With DFT-HSE06, we obtain for a Ge dangling bond (backed by two Ge and one O) with added F near the interface of GeO2 on Ge(001) (0.8 Å into the Ge from interface 1) (remark: one site in one model; shallow levels aren't counted; a lower structure may be missing) a charge state stable for all Fermi levels in the Ge band gap of 0.00 e.
With DFT-HSE06, we obtain for a near-interface Ge2O≡Ge• center with added F in SiO2/Ge(001) (Ge side of interface 1, d = 0.6 Å) (remark: one site in one model; shallow levels aren't counted; a lower structure may be missing) a charge state stable for all Fermi levels in the Ge band gap of 0.00 e.
Calculations on a dangling bond on a Ge atom back-bonded to three Ge atoms, with F added, near the interface between Al2O3 and Ge(001) (0.3 Å beneath the top (001) surface of Ge in contact with Al2O3, interface 1) with DFT-r2SCAN (remark: one site in one model; shallow levels aren't counted; a lower structure may be missing; the passivant also bonds to other atoms; includes a wider rearrangement of the stack) yield a charge state stable for all Fermi levels in the Ge band gap of 0.00 e.